When interstitial H in amorphous In-Ge-O with an In/Ge atomic ratio of 5/1 (155-atom supercell, sample 5) is calculated with HSE06 + transition-state theory with r2SCAN prefactors (remark: a learned potential made the glass; the activation energy is too high, to judge by measurements on In-Ga-Zn oxides), the effective activation energy of defect diffusion, charge state +1, 100 to 400 °C is 1.15 eV and the log10 D$_{0}$ (cm²/s), q = +1, 100–400 °C is -2.2.
When interstitial H in amorphous In-Ti oxide (In:Ti = 5:1) (155-atom sample no. 3) is calculated with HISS + transition-state theory with r2SCAN prefactors (remark: a learned potential made the glass; the activation energy is too high, to judge by measurements on In-Ga-Zn oxides), the effective activation energy of defect diffusion, charge state +1, 100 to 400 °C is 1.36 eV and the log10 D$_{0}$ (cm²/s), q = +1, 100–400 °C is -1.8.